{"compound": "YRh2Zn2", "space_group": "P4/mbm", "method": "DFT-r2SCAN", "E_f [eV atom⁻¹]": -0.58}
{"compound": "Mg-Y-Cu compound Mg3YCu3", "system": "(0001) film, approximately 9 Å thick, indexed in the ordered unit cell, with Cd on the outermost Mg sites", "method": "DFT-PBEsol", "electronic DOS in a window of about ±0.2 eV centered on the Fermi energy [states/eV per atom]": 0.547}
{"compound": "AgIn2Te3I", "space_group": "P1", "system": "neutral Te-on-I antisite, 28-atom cell, from the pure elements", "method": "DFT-PBEsol", "E_f [eV]": 1.39}
{"compound": "ordered NbAs0.125P0.875", "space_group": "Amm2, orthorhombic", "system": "carbon at the phosphorus position (site 3 of 5), substitution level 1/14", "method": "DFT-HSE06", "electronic DOS in a window of about ±0.4 eV centered on the Fermi energy [states/eV per atom]": 0.198}